| compound | case | theory | remark | harmonic freq. (intensity-weighted avg.) [1/cm] | ν<sub>anh</sub> (Morse estimate) [1/cm] | harmonic frequency ω of the deuterated analog (D for H) [1/cm] |
|---|---|---|---|---|---|---|
| α-cristobalite SiO<sub>2</sub>(101) surface with 4.9 single silanol groups per nm² | band of the symmetric C-H stretch of CH3 bonded to O (3 modes per cell) at the reacting site before the step O-Hf(OMe)3* + H2S → O-Hf(OMe)2(SH)* + MeOH (earlier: Hf(OMe)4 monomer binds at O-H and loses OMe as MeOH), 1.6 nm² supercell | r²SCAN+rVV10 | such values missed their lab check in r2SCAN+rVV10 | 2987 | 2855 | 2138 |